Calculated properties

- Pt (platinum): DFT-PBE density of electronic states g(E) within roughly 0.2 eV on either side of the Fermi level 1.872 states/eV per atom, average Fermi velocity 4.128 10⁵ m/s, Hill-averaged shear modulus G_H 60.00 GPa, polycrystalline Young's modulus (Hill) 166.6 GPa, elastic stiffness constant C11 311.4 GPa, elastic stiffness constant C12 218.5 GPa; vs lab value: shear modulus 64.1 GPa, Young's modulus 170 GPa (fcc), C11 346 GPa (single crystal), C12 251 GPa (fcc)
- ordered InGa0.5Al0.5O3 (#146), +3% uniaxial strain along [0001]: DFT-PBE (remark: doubtful) m_h* (harmonic average over directions) 1.595 m_e
- CdSiAs2 (cadmium silicon arsenide) (#156), at 2 GPa: DFT (LDA) atomic volume 22.8 Å3/atom
- Ru5Co3Al8 (#47): DFT-PBEsol largest Ru–ligand distance in the first coordination shell 2.961 angstrom
- CdZnTe2 (R3m), -2.25% biaxial strain in the (0001) plane, other dimensions held: DFT (LDA) energy relative to the unstrained structure 11.25 meV atom⁻¹, mean in-plane stress σ_∥ (positive = tensile) -2.815 GPa
- Y2MnFeO6 (P-6m2), at 4 GPa: DFT-PBEsol (remark: not the ground state) magnetization M 0.80 μ_B/atom
- R8 germanium (#148), -0.75% biaxial strain in the (11-20) plane: DFT-PBEsol c 5.816 angstrom, ρ 5.921 g/cm^3, mean distance to the closest neighbouring atom 2.477 angstrom, shortest center-to-vertex distance in the Ge coordination polyhedron 2.475 angstrom, largest Ge–ligand distance in the first coordination shell 2.531 angstrom, (11-20) out-of-plane strain 0.456 %; vs lab value: unstrained Ge (Fd-3m): density 5.323 g/cm³ (at STP)
- ordered Sn0.625Si0.375 (#156): GFN1-xTB (tight binding) Hill-averaged shear modulus G_H 18.09 GPa, polycrystalline Young's modulus (Hill) 49.00 GPa, elastic stiffness constant C11 74.63 GPa, elastic stiffness constant C12 37.89 GPa, elastic stiffness constant C13 44.27 GPa, elastic stiffness constant C33 114.9 GPa
- ordered SrZr0.5Ti0.5O3 (#38), at 8 GPa: DFT-PBEsol largest Sr–ligand distance in the first coordination shell 3.049 angstrom, ΔV/V_0 -4.848 %
- Ga6P5As (P-4m2), -0.5% uniaxial strain along [100]: HSE06@PBE theoretical energy band gap 2.05 eV
- ordered GaAs0.25Sb0.75 (#215), on the lattice of Ga4PSb3: PET-MAD-S 1.6 (machine-learned potential) B_0 60 GPa
- AgCuIn2 (#99): DFT (LDA) ΔE_f 0.07 eV atom⁻¹